Simulation summary

[r²SCAN] Ba2MgAu3Al4 (P-4m2): electric field gradient Vzz at Ba = 5.08 ×10²¹ V/m², quadrupole asymmetry parameter for barium = 0.01, absolute value of the nuclear quadrupole coupling constant of barium = 29.0 MHz, highest ν_NQR(Ba) = 14.5 MHz, electric field gradient Vzz at Mg = -0.76 ×10²¹ V/m², quadrupole asymmetry parameter for magnesium = 0.00